When SbTeS4 (No. 10) is calculated with rev-vdW-DF2, the average volume per atom is 24.0 Å³/atom.

We ran DFT (r2SCAN) on monoclinic scandia and found that its κph,a (300 K, r2SCAN BTE) is 5.25 W m⁻¹ K⁻¹, its κL along b at 300 K (r2SCAN, phonon BTE) is 7.79 W m⁻¹ K⁻¹, its r2SCAN BTE lattice thermal conductivity along c at 300 K is 5.10 W m⁻¹ K⁻¹, its κ-weighted median phonon MFP (r2SCAN, BTE, 300 K) is 15.0 nm, its average LTC at 300 K excluding isotope scattering, from r2SCAN Boltzmann transport calculations is 6.05 W m⁻¹ K⁻¹ and its four-phonon scattering fraction for heat-carrying modes at 300 K from the Boltzmann transport equation with r2SCAN is 10.2 %. In the lab, Sc2O3 (Ia-3) shows a thermal conductivity of 16.5 W/(m K) (undoped). In the lab, Sc2O3 (cubic, Ia-3) shows a thermal conductivity of 18 W/(m K).

When iron mononitride (No. 216) is calculated with DFT (r2SCAN), the shear modulus is 61 GPa and the modulus of elasticity is 163 GPa.

We ran DFT (r2SCAN) on the (010) surface of Sr2La2O5 (Cmce) and found that its surface energy σ is 0.94 J m-2.

We ran r2SCAN+U on CrVO4-type gallium orthophosphate and found that its total magnetic moment per atom is 0.00 μ_B/atom.

We ran DFT (r2SCAN) on BeGeN2 (No. 122) and found that its density ρ is 4.95 g/cm³, its formation energy with respect to competing phases is -158 meV per atom and its crystal binding energy relative to isolated atoms is 5.07 eV per atom.

When Nd2Zr2O7 (Fd-3m) is calculated with r2SCAN, of the electrons alone, at long wavelengths, the birefringence Δn is 0.000 and the index of refraction is 2.108.

When Hf3ZrO8 (No. 1) is calculated with DFT (r2SCAN), the average volume per atom is 11.2 Å³/atom.